Simulation summary

According to r²SCAN, the Σ3 (111)[1-10] symmetric tilt grain boundary in fcc Ir (pulled along its normal at 0 K with the lateral lattice held, 12-site bicrystal 2.7 Å across at its narrowest with boundaries 13 Å apart, 450 eV cutoff, strain counted from the clean bicrystal's length) (remark: not fully relaxed) has a maximum void radius (center to nearest nucleus) at 15% strain of 2.3 Å and a largest lateral slip between neighbouring atoms (at 15% strain) of 0.6 Å.
At the r²SCAN level, interstitial H at the Σ5 (310)[001] symmetric tilt grain boundary in bcc Mo (coverage of 1 H per 0.31 nm² of grain boundary, loaded in tension perpendicular to the boundary at 0 K without Poisson contraction, 52-site bicrystal supercell with a smallest lateral dimension of 5.2 Å and boundaries separated by 13 Å, strain referenced to the pristine bicrystal's length) (remark: not fully relaxed) shows a maximum void radius (center to nearest nucleus) at 12% strain of 2.6 Å and a largest lateral slip between neighbouring atoms (at 12% strain) of 1.8 Å.
According to r²SCAN, interstitial B at the Σ7 (321)[-111] symmetric tilt grain boundary in bcc W (coverage of 1 B per 0.38 nm² of grain boundary, loaded in tension perpendicular to the boundary at 0 K without Poisson contraction, 60-site bicrystal supercell with a smallest lateral dimension of 5.5 Å and boundaries separated by 13 Å, strain referenced to the pristine bicrystal's length) (remark: not fully relaxed) has a maximum void radius (center to nearest nucleus) at 18% strain of 2.9 Å and a largest lateral slip between neighbouring atoms (at 18% strain) of 1.5 Å.